{"compound": "C2H5 adsorbed on Rh(111) precovered with 1.3 hfac per nm²", "system": "1.57 nm² cell, hfac: hexafluoroacetylacetonate", "method": "rev-vdW-DF2", "total net Bader charge summed over the adsorbate atoms [e]": -0.01, "work function shift upon adsorption [eV]": -0.20, "upper end of the adsorbate's harmonic vibrational spectrum [cm-1]": 2983}
{"compound": "a-InGaO (In:Ga = 2:1)", "system": "Ga atom (bonded to 6 O at 1.87 to 2.15 Å), defect-free, melt-quenched sample 4", "method": "r2SCAN with semicore states", "remark": "such values missed their lab check; a learned potential made the glass", "C_Q(⁷¹Ga) [MHz]": -13.8}
{"compound": "Pca2_1 Hf0.5Zr0.5O2 (111) slab in vacuum (5 cation layers)", "system": "polar axis c, Hf and Zr in alternate planes, with 1 × (O replaced by N on the positive face and H⁺ added on the negative face) per 45 Å² cell", "method": "r2SCAN on r2SCAN+rVV10 geometries", "remark": "not checked against measurements", "ΔE per added surface charge pair vs. the bare slab (NH3 consumed, H2O released, ΔE < 0 is favorable) [eV]": 0.638}
{"compound": "4H-SiC", "space_group": "P63mc", "system": "S on C's site next to vanadium (V, which isn't a vacancy) on Si's site, 4H polytype, charge 0, spin 3/2, on the quasi-cubic site of C and the quasi-cubic site of Si, about Cs symmetry, nucleus: Si with 4 C at 1.83 to 1.93 Å, 2.71 Å from the atom with the most spin, mean of 2 alike", "method": "DD-PBE0 on HSE06 geometries", "Voronoi spin population of the atom [electrons]": 0.030}